Task: estimate the N12 result for N substituting for O (site 3 of 3) in CuTiO3 (space group P-1) (1 in 18).
Answer: M_tot per cell 1.001 Bohr magnetons and largest local magnetic moment (spin contribution) 0.490 Bohr magnetons